Calculated properties

InZn3ScO6 (space group R3m, rhombohedral), under 4 GPa
functional: r²SCAN
lattice constant a: 3.333 Å
lattice constant c: 41.48 Å
density: 5.642 g/cm³
mean distance to the nearest neighbour: 1.973 Å
shortest distance from O to its first shell of neighbours: 1.924 Å
longest distance from O to its first shell of neighbours: 2.184 Å

TiHfSi2O8 (space group C222, orthorhombic), uniaxially strained by -0.75% along [010]
functional: r²SCAN
lattice constant a: 5.178 Å
lattice constant b: 9.467 Å
lattice constant c: 5.184 Å
density: 5.364 g/cm³
mean distance to the nearest neighbour: 1.809 Å
shortest distance from Hf to its first shell of neighbours: 1.995 Å

SnTl2HgI4 (space group C2/m, monoclinic)
functional: r²SCAN
lattice constant a: 14.56 Å
lattice constant b: 4.712 Å
lattice constant c: 10.05 Å
density: 6.437 g/cm³
mean distance to the nearest neighbour: 3.283 Å
β of the conventional cell: 112.3 °

Ga4InPAs4 (space group R3m, rhombohedral), under 2 GPa
functional: r²SCAN
lattice constant a: 3.999 Å
lattice constant c: 49.23 Å
density: 5.293 g/cm³
mean distance to the nearest neighbour: 2.422 Å